Computed values

## m-hafnium oxide, Mg–Y complex (Mg_Hf–Y_Hf), charge 0, spin 1/2, about C1 symmetry, nucleus: O with 1 O at 1.32 Å, 1 Hf at 2.29 Å and 1 Mg at 2.30 Å, with the most spin
r2SCAN on HSE06 geometries results
N↑ − N↓ in the atom's Voronoi cell: 0.402 electrons